{"formula": "W₃SSe₅", "sg": "Cm, no. 8", "xc": "r2SCAN+rVV10", "density of states N(E) averaged over approximately EF ± 0.2 eV [states/eV per atom]": 0.342}
{"formula": "intermetallic Zr₂IrRu₃", "sg": "R3̄m, no. 166", "case": "(0001) in-plane biaxial strain of +1.5%", "xc": "LDA", "remark": "doubtful: the average over energy may be far from the value at the Fermi level itself, and can even change the other way", "density of states N(E) averaged over approximately EF ± 0.2 eV [states/eV per atom]": 1.187}